Q: What does r2SCAN give for Sn at the metal/ceramic-type coincidence boundary joining Ir(111) to the Si-terminated (111) face of 3C-SiC (most stable site, one solute atom per 0.77 nm², matched at 4:3 surface cells, rotated by 30°, SiC strained by 1.9% and 1.9%) (remark: an idealized interface, with no sites tried inside the SiC)?
A: The nearest Ir neighbor distance of the Sn solute is 2.65 Å, the nearest C neighbor distance of the Sn solute is 2.81 Å, the nearest Si neighbor distance of the Sn solute is 3.00 Å, the Bader charge on the Sn solute atom is 1.11 e, the Hirshfeld spin moment of the Sn solute is 0.00 Bohr magnetons and the Voronoi volume V_V of solute Sn is 15.5 Å^3.